Computed values

r²SCAN gives ordered Mg0.5Cd0.5SiSbAs (C2) a hole mass (harmonic mean over directions) of 0.202 m_e, a highest zone-centre vibration of the computed cell of 362.7 cm⁻¹ and an energy of mixing from MgCdSi2As4 and MgCdSi2Sb4 in the I-4 structure of 26.29 meV/atom.

GGA-PBEsol gives K2Ca2PAs (P4mm) a hole mass (harmonic mean over directions) of 1.155 m_e, a shear modulus (Hill average) of 11.41 GPa, a Young's modulus (Hill average) of 29.63 GPa, an elastic constant C11 of 50.24 GPa and an elastic constant C12 of 3.64 GPa.

mBJ gives BeCd3S2Te2 (Fmm2) a hole mass (harmonic mean over directions) of 0.509 m_e.

r²SCAN predicts that Sc5InAlN7 (R3m) has a hole mass (harmonic mean over directions) of 0.622 m_e.

r²SCAN predicts that LiMgSb (P63mc) has a hole mass (harmonic mean over directions) of 0.310 m_e.

vdW-DF-cx predicts that MgZnCdSe2Te (P1) (remark: doubtful) has a hole mass (harmonic mean over directions) of 0.297 m_e.

PBEsol+U gives ordered Mg0.5Cd0.25Zn0.25Te (P-42m) a hole mass (harmonic mean over directions) of 0.376 m_e, a shear modulus (Hill average) of 14.27 GPa, a Young's modulus (Hill average) of 38.29 GPa, an elastic constant C11 of 52.12 GPa and an elastic constant C12 of 34.70 GPa.

MN15-L predicts that LaAlTe2 (Pm) has a hole mass (harmonic mean over directions) of 0.170 m_e.

LAK predicts that Pb3Sn2S4Se (R3m) (remark: doubtful) has a hole mass (harmonic mean over directions) of 0.122 m_e.

TASK gives Ba2ScAgO4 (P4/mmm) a hole mass (harmonic mean over directions) of 0.975 m_e.

GGA-PBEsol predicts that CdZn2Te3 (Cc) has a hole mass (harmonic mean over directions) of 0.169 m_e, a shear modulus (Hill average) of 20.11 GPa, a Young's modulus (Hill average) of 52.81 GPa, a Poisson's ratio (Hill average) of 0.313 and a longitudinal speed of sound in a polycrystal of 3.566 km/s.

DFT-LDA predicts that CsBe4P3 (P4/mmm) has a hole mass (harmonic mean over directions) of 0.307 m_e.

LDA+U predicts that KLiMgTe2 (P3m1) has a hole mass (harmonic mean over directions) of 0.574 m_e, a shear modulus (Hill average) of 15.12 GPa, a Young's modulus (Hill average) of 38.10 GPa, an elastic constant C11 of 50.26 GPa and an elastic constant C12 of 19.71 GPa.

HSE06+D3(BJ) predicts that SbNSe (P21/c) (remark: doubtful: the cell isn't fully relaxed) has a hole mass (harmonic mean over directions) of 0.343 m_e, a shear modulus (Hill average) of 5.55 GPa, a Young's modulus (Hill average) of 13.79 GPa, a highest zone-centre vibration of the computed cell of 2457 cm⁻¹ and a Poisson's ratio (Hill average) of 0.243.

rVV10 gives TiAsPO6F2 (P3m1) (remark: doubtful) a hole mass (harmonic mean over directions) of 2.043 m_e.

GGA-PBEsol gives MgCN2 (R-3m) (at 12 GPa) a hole mass (harmonic mean over directions) of 1.072 m_e.

TM gives LaSbO4 (C2/c) (remark: doubtful) a hole mass (harmonic mean over directions) of 1.878 m_e.

HLE17 predicts that CaBePH (P3m1) has a hole mass (harmonic mean over directions) of 0.697 m_e.

rev-vdW-DF2 predicts that ordered In0.25Al0.75P0.75Sb0.25 (P3m1) has a hole mass (harmonic mean over directions) of 0.260 m_e, a shear modulus (Hill average) of 35.77 GPa, a Young's modulus (Hill average) of 90.92 GPa, an elastic constant C11 of 117.8 GPa and an elastic constant C12 of 44.04 GPa.

r2SCAN+SOC gives Tl2PdF3Br (Amm2) (remark: doubtful) a hole mass (harmonic mean over directions) of 1.837 m_e.

DFT-LDA predicts that In2Ga5P4As3 (Cm) has a hole mass (harmonic mean over directions) of 0.112 m_e.

r²SCAN predicts that Ca3SiO5 (P-43m) (remark: doubtful) has a hole mass (harmonic mean over directions) of 2.371 m_e.

r2SCAN+SOC gives Sr6As3ICl2 (C2/m) a hole mass (harmonic mean over directions) of 0.691 m_e and an energy of mixing from Sr2AsCl and Sr2AsI in the R-3m structure of 15.69 meV/atom.

optB88-vdW predicts that LiMgTlF4 (I4mm) has a hole mass (harmonic mean over directions) of 1.234 m_e.